## Be2CdZnO4 in P3m1
GAM results
formation energy from the elements: -1.36 eV atom⁻¹

## MgHf3C in Pm-3m
TM results
formation energy from the elements: -0.37 eV atom⁻¹

## Cu2Al2STe3 in C2
PET-MAD-S 1.6 (machine-learned potential) results
formation energy from the elements: -0.54 eV atom⁻¹

## La2ZnPdO6 in R-3
GGA-PBEsol results
formation energy from the elements: -2.25 eV atom⁻¹

## In2Ga3AlP6 in P-4m2
GGA-PBEsol results
formation energy from the elements: -0.35 eV atom⁻¹

## LaAgO in P4/nmm
GGA-PBEsol results
formation energy from the elements: -1.98 eV atom⁻¹

## BaAu2O4 in I41/a
rev-vdW-DF2 results
formation energy from the elements: -1.26 eV atom⁻¹

## Ag3AsS4 in Pmn21
DFT-LDA results
remark: doubtful: it includes the strain energy of another functional's geometry
formation energy from the elements: -0.11 eV atom⁻¹

## CsRbTe in P42/mmc
DFT-LDA results
remark: doubtful: it includes the strain energy of another functional's geometry
formation energy from the elements: -1.01 eV atom⁻¹

## WNb3C4 in P-6m2
HSE results
remark: doubtful: it includes the strain energy of another functional's geometry
formation energy from the elements: -0.18 eV atom⁻¹

## Cs3H2F in Immm
r2SCAN+SOC results
formation energy from the elements: -1.13 eV atom⁻¹

## Au7Sn in Fm-3m
HSE results
formation energy from the elements: -0.01 eV atom⁻¹